| Compound | Symmetry | Case | Theory | Remark | Surface formation energy [J/m2] |
|---|---|---|---|---|---|
| (011)-oriented CsAsSe<sub>3</sub> surface | P2<sub>1</sub> | - | r²SCAN+rVV10 | may be polar | 0.30 |
| (116)-oriented CdBe<sub>4</sub>Te<sub>5</sub> surface | I-4m2 | - | r²SCAN+rVV10 | perhaps lowered by a distortion | 0.58 |
| tetragonal HoFe4Al8 | I4/mmm, #139 | (211) face | DFT (r2SCAN) | - | 1.91 |
| (110)-oriented HfMoZn<sub>4</sub> surface | F-43m | - | DFT (r2SCAN) | - | 1.97 |
| (110)-oriented Ga<sub>3</sub>O<sub>3</sub>N surface | Imm2 | - | DFT (r2SCAN) | - | 1.42 |
| (110)-oriented Ni<sub>2</sub>CrSe<sub>4</sub> surface | Imma | - | DFT (r2SCAN) | - | 0.53 |
| (111)-oriented Sc<sub>2</sub>VIr<sub>5</sub>B<sub>2</sub> surface | P4/mbm | - | DFT (r2SCAN) | - | 2.40 |
| (100)-oriented schafarzikite-type NiSb<sub>2</sub>O<sub>4</sub> surface | - | - | r²SCAN+U+rVV10 | - | 0.72 |
| TlCu4Te3 | P4/mmm | (102) surface | DFT (r2SCAN) | - | 0.16 |
| (212)-oriented NbZnAl<sub>2</sub> surface | P4/mmm | - | r²SCAN+rVV10 | - | 1.81 |
| (112)-oriented LaPd<sub>2</sub>Sb<sub>2</sub> surface | P4/nmm | - | DFT (r2SCAN) | - | 0.74 |
| (113)-oriented YZrRu<sub>2</sub> surface | P4/mmm | - | DFT (r2SCAN) | - | 2.14 |
| (101)-oriented Zr<sub>2</sub>Ni<sub>3</sub> surface | Fdd2 | spin-unpolarized | DFT (r2SCAN) | - | 1.93 |
| (102)-oriented LaAuSb<sub>2</sub> surface | P4/nmm | - | r²SCAN+rVV10 | - | 0.89 |
| (110)-oriented half-Heusler YNiBi surface | F-43m | spin-unpolarized | DFT (r2SCAN) | - | 1.21 |
| (110)-oriented AgAlSiSe<sub>4</sub> surface | I-4 | - | r²SCAN+rVV10 | - | 0.60 |
| (110)-oriented HfVTc surface | Imma | - | DFT (r2SCAN) | - | 3.02 |
| (331)-oriented MgPt<sub>6</sub>Cu surface | Fm-3m | - | DFT (r2SCAN) | - | 1.86 |
| NbS | P-6m2 | (10-11) surface | DFT-PBEsol | - | 1.29 |
| TiReB | P-62m | (11-21) surface | DFT (r2SCAN) | - | 2.87 |
| (110)-oriented HfCu<sub>2</sub>Zn surface | Fm-3m | - | DFT (r2SCAN) | - | 1.83 |
| (101)-oriented C54 titanium digermanide surface | - | - | r²SCAN+rVV10 | - | 1.68 |
| (110)-oriented Ga<sub>8</sub>BiAs<sub>7</sub> surface | F-43m | - | r²SCAN+rVV10 | - | 0.75 |
| Pb4SnTe5 | R-3m | (10-14) surface | r²SCAN+rVV10 | - | 0.41 |
| (100)-oriented As<sub>3</sub>TeSe<sub>6</sub> surface | P2<sub>1</sub>/m | - | r²SCAN+rVV10 | perhaps lowered by a distortion | 0.29 |
| (110)-oriented Ti<sub>4</sub>Pb surface | I4/m | - | DFT (r2SCAN) | - | 1.60 |
| ScAsS | P4/nmm | (111) surface | r²SCAN+rVV10 | - | 0.82 |
| (101)-oriented ordered AgIn<sub>0.5</sub>Ga<sub>0.5</sub>Se<sub>2</sub> surface | I-4 | - | r²SCAN+rVV10 | - | 0.47 |
| (11-20)-oriented Nb<sub>2</sub>Fe<sub>3</sub>Al surface | P6<sub>3</sub>/mmc | - | DFT (r2SCAN) | - | 2.49 |
| (21-31)-oriented BaPt<sub>5</sub> surface | P6/mmm | - | DFT (r2SCAN) | - | 1.50 |
| HgAu2SnSe3S | Cm | (20-1) surface | r²SCAN+rVV10 | - | 0.36 |
| (103)-oriented YCo<sub>2</sub>Si<sub>2</sub> surface | I4/mmm | spin-unpolarized | DFT (r2SCAN) | - | 1.93 |